Computed values

We ran PBEsol+D3 on a neutral vacancy on the S sublattice (site 6 of 6) in Zn3Cd4S6Se (space group R3m, rhombohedral) (42-atom cell, from the pure elements) (remark: doubtful: it includes the strain energy of another functional's geometry) and found that its formation energy is 3.81 eV. When a neutral C interstitial in LaRu (space group P63/mmc) (32-atom cell, from the pure elements) is calculated with DFT-HSE06 (remark: doubtful: it includes the strain energy of another functional's geometry), the formation energy is 1.01 eV. We ran rev-vdW-DF2 on a neutral vacancy on the Cs sublattice in TcCs2Cl4I2 (space group I4/mmm, tetragonal) (36-atom cell, from the pure elements) and found that its formation energy is 4.18 eV. We ran DFT-PBEsol on a neutral vacancy on the Te sublattice (next to 6 Ge) in SnGe3SeTe3 (space group R3m, rhombohedral) (32-atom cell, from the pure elements) and found that its formation energy is 2.40 eV. We ran PET-OMAD-S+D3(BJ) (machine-learned potential) on a neutral B-on-Be antisite (site 1 of 2) in Be2H4BNO3F2 (space group R3, rhombohedral) (52-atom cell, from the pure elements) and found that its formation energy is 1.64 eV. We ran SevenNet-0+D3(BJ) (machine-learned potential) on a neutral Se-on-Te antisite (site 2 of 4) in Hf4SSe3Te4 (space group Pm) (24-atom cell, from the pure elements) and found that its formation energy is -0.84 eV. We ran DFT-HSE06 on a neutral Sc-on-Pt antisite in intermetallic Sc5PtPd2 (space group Fmmm, orthorhombic) (32-atom cell, from the pure elements) (remark: doubtful: it includes the strain energy of another functional's geometry) and found that its formation energy is 3.83 eV. When a neutral Mo vacancy (13-fold site) in Hf5Mo5Ge6 (space group P321) (32-atom cell, from the pure elements) is calculated with r2SCAN+SOC, the formation energy is 1.13 eV. We ran DFT-HSE06 on a neutral Si vacancy (site 5 of 6) in VMoPt4Si6 (space group Pm) (24-atom cell, from the pure elements) (remark: doubtful: it includes the strain energy of another functional's geometry) and found that its formation energy is 3.67 eV. We ran PET-OMat-S (machine-learned potential) on a neutral vacancy on the P sublattice (site 2 of 3) in Ga2In5P3Sb4 (space group Cm, monoclinic) (42-atom cell, from the pure elements) and found that its formation energy is 1.68 eV. When a neutral Mo-on-V antisite (next to 4 Mo, 4 Pd and 6 V) in V3Mo2Pd (space group P4/mmm) (24-atom cell, from the pure elements) is calculated with DFT-r2SCAN, the formation energy is 0.57 eV. When a neutral vacancy on the C sublattice (site 2 of 5) in zirconium titanium molybdenum carbide (Zr3TiMoC5) (space group Cm, monoclinic) (30-atom cell, from the pure elements) is calculated with DFT-HSE06 (remark: doubtful: it includes the strain energy of another functional's geometry), the formation energy is 0.83 eV. When a neutral Mo-on-Si antisite (next to 10 Mo) in Mo10Si5P (space group C2, monoclinic) (32-atom cell, from the pure elements) is calculated with DFT-PBEsol, the formation energy is 2.02 eV. When a neutral C-on-Al antisite in zirconium tungsten aluminum carbide (Zr3W3Al2C4) (space group P-3m1, trigonal) (48-atom cell, from the pure elements) is calculated with DFT-r2SCAN, the formation energy is 4.06 eV. We ran HSE06+D3(BJ) on a neutral Hf vacancy (next to 2 S and 4 Se) in Hf4SSe4Te3 (space group P1) (24-atom cell, from the pure elements) (remark: doubtful: it includes the strain energy of another functional's geometry) and found that its formation energy is 7.63 eV. When a neutral Ge-on-Sn antisite (next to 1 Si and 3 Sn) in Sn3Ge7Si2 (space group P3m1) (36-atom cell, from the pure elements) is calculated with PET-OMat-S (machine-learned potential), the formation energy is -0.35 eV. We ran DFT-r2SCAN on a neutral vacancy on the P sublattice (site 1 of 4) in PbP2O6 (space group P2_1/c, monoclinic) (72-atom cell, from the pure elements) and found that its formation energy is 10.88 eV. We ran DFT-HSE06 on a neutral vacancy on the Pd sublattice (next to 5 Pd, 8 Zn and 1 Zr) in intermetallic ZrPd4Zn5 (space group P4/mmm, tetragonal) (40-atom cell, from the pure elements) (remark: doubtful: it includes the strain energy of another functional's geometry) and found that its formation energy is 1.75 eV. We ran DFT-r2SCAN on a neutral Ti vacancy (site 1 of 2) in Zr2Ti3N5 (space group Immm) (50-atom cell, from the pure elements) and found that its formation energy is 2.32 eV. When a neutral vacancy on the Co sublattice (site 2 of 5) in intermetallic Co7Ni5 (space group Pmm2, orthorhombic) (36-atom cell, Co-rich) is calculated with DFT-r2SCAN, the formation energy is 1.74 eV. We ran DFT (LDA) on a neutral vacancy on the Sr sublattice (next to 4 Sn and 12 Zn) in intermetallic Sr2Zn5Sn3 (space group P4mm, tetragonal) (30-atom cell, from the pure elements) (remark: doubtful: it includes the strain energy of another functional's geometry) and found that its formation energy is 3.33 eV. We ran DFT-r2SCAN on a neutral N interstitial in HfCo2NiSi5 (space group P3m1) (36-atom cell, from the pure elements) and found that its formation energy is -1.26 eV. We ran rVV10 on a neutral vacancy on the Sb sublattice (site 5 of 5) in BiSb5Se2Te7 (space group P3m1, trigonal) (45-atom cell, from the pure elements) and found that its formation energy is 1.67 eV. We ran DFT-HSE06 on a neutral vacancy on the Se sublattice (site 4 of 5) in a sheet of Ga6Se5S (36-atom cell, from the pure elements) (remark: doubtful: it includes the strain energy of another functional's geometry) and found that its formation energy is 2.99 eV.